Computed values

Within PBEsol, MgTa2Se2S2 [Pnnm] (remark: doubtful: the gap is so narrow that the bands may be inverted) is found to have a mh* (harmonic average over directions) of 0.627 m_0.